Calculated properties

Q: What does r²SCAN give for hexagonal Mn3Fe3Ge2 (P-6m2)?
A: The abs. cross section per particle volume (small sphere in water, 400–700 nm) is 15 μm²/μm³ and the abs. cross section per particle volume (small sphere in water, 700–1350 nm) is 4.8 μm²/μm³.

Task: estimate the r²SCAN result for orthorhombic CaGaO(BO3) (Ccc2).
Answer: average Ca Bader charge 1.65 e, average Ga Bader charge 1.95 e, average B Bader charge 2.41 e and average O Bader charge -1.50 e

Task: estimate the r²SCAN result for orthorhombic La5PtAg2 (Pbam).
Answer: DOS at E_F 1.12 per eV per atom

Q: What does r2SCAN shifted to the HSE06 gap give for CsSrNp2O7 (P4/mmm)?
A: The static refractive index n(0) is 2.11, the electronic contribution to the dielectric constant is 4.44, the refractive index at 589 nm is 2.41, the long-wavelength refractive-index anisotropy is 0.131, the birefringence (λ = 589 nm) is 0.471 and the direct absorption onset at α = 1 μm⁻¹ is 2.32 eV.

Q: What does r²SCAN give for orthorhombic Zr2Fe2In (Cmmm)?
A: The average Zr Bader charge is 1.32 e, the average Fe Bader charge is -0.94 e and the average In Bader charge is -0.76 e.

Q: What does r²SCAN give for tetragonal V5Mo4Rh (P4/mmm)?
A: The plasma frequency is 4.31 eV, the root mean square (RMS) electron velocity on the Fermi surface is 3.94 ×10⁵ m/s, the ρλ is 11.8 ×10⁻¹⁶ Ω m², the lowest free-carrier plasma energy is 3.33 eV, the maximum plasma frequency is 4.72 eV and the product of bulk resistivity and mean free path (ρ_0λ) along the optimal axis is 9.98 ×10⁻¹⁶ Ω m².

Q: What does r2SCAN+U give for tetragonal RbK4Pu3O12 (I4/m)?
A: The computed electronic band gap is 1.33 eV.

Q: What does r2SCAN+rVV10 give for trigonal TlAgCdCl6 (P-31c)?
A: The distance to the convex hull is 2 meV/atom, the cohesive energy E_c is 2.68 eV atom⁻¹, the mass density is 4.72 g cm⁻³ and the formation energy with SOC is -1.032 eV atom⁻¹.

Q: What does r²SCAN give for tetragonal NbPd9Zn2 (P4/mmm) (remark: metallic, and in good metals electrons carry most of the heat)?
A: The Pugh ratio (K/G) is 3.01, the longitudinal speed of sound is 4.83 km/s, the transverse wave speed c_T is 2.32 km/s, the mean sound velocity v_m is 2.61 km/s, the θ_D is 316 K and the κ_L,min is 0.87 W/(m K).

Q: What does r²SCAN give for trigonal Ti10Sb7 (P-31m)?
A: The atomic volume is 18.9 Å³ per atom.

Task: estimate the r²SCAN result for tetragonal Sc2Ru5AlB2 (P4/mbm).
Answer: real permittivity ε′ at 633 nm -0.60 and Im(ε) at 633 nm 12

Task: estimate the r²SCAN result for tetragonal La2Cu3Ga4Ge (P-4m2).
Answer: per-atom electron population of the occupied Ge(4p) states 2.8 and Ge 4p-band center vs. E_F (occupied states) -3.78 eV